## rhombohedral MgTe (#160)
PBEsol results
c33: 57.08 GPa
c44: 9.91 GPa
polycrystalline Poisson's ratio ν (Hill average): 0.359
v_L (polycrystal): 3.699 km s⁻¹
transverse acoustic velocity v_T in polycrystalline form: 1.735 km s⁻¹
elastic Debye temperature θ_D: 180.6 K

## tetragonal ScGaN2 (#129)
r²SCAN results
atomic volume: 10.6 A^3/atom

## Si3C (P-3m1), +2% uniaxial strain along [11-20]
HSE06 results
min. optical phonon freq. at Γ (imag. as negative): 82.59 1/cm

## Li2Pb2Se3 (C2/m)
PET-OMAD-S (machine-learned potential) results
E_f: -0.80 eV/atom

## orthorhombic K2CuBi (#63)
r²SCAN results
E_f: -0.31 eV/atom

## monoclinic HfTiGe2 (#10)
r2SCAN+SOC results
density of states N(E) averaged over approximately E_F ± 0.2 eV: 0.394 states/eV per atom
average Fermi velocity: 3.984 10⁵ m/s

## chalcopyrite CuGaS2 (#122), -1% [110] uniaxial strain
GLLB-SC results
calculated band-gap energy: 2.21 eV
observed: unstrained CuGaS2 (chalcopyrite, I-42d): band gap 2.5 eV

## Sr2ScNbO6 (C2/m)
PBEsol results
B_0: 160 GPa